First-principles data

crystal & symmetry & case & theory & result & lab value \\
\hline
Laves phase Bi₂Cs & - & - & WC & ΔHf -0.33 eV/atom & - \\
cubic Na3Sb & Fm-3m & +0.75% biaxial strain in the (001) plane & N12-SX & calculated minimum vertical band gap 0.894 eV & unstrained Na3Sb (α, P63/mmc): band gap 1.1 eV \\
Li2LaAlO4 & I-42m & +0.8% biaxial strain in the (110) plane & r2SCAN+D3(BJ) & lowest zone-centre optic mode frequency (negative when imaginary) 181.3 1/cm; orientationally averaged electronic relative permittivity εr,∞ 3.544; direction-averaged n(0) 1.883 & - \\
CdBeGe₂As₄ & I4̄ & - & LDA & ΔHf -0.08 eV/atom & - \\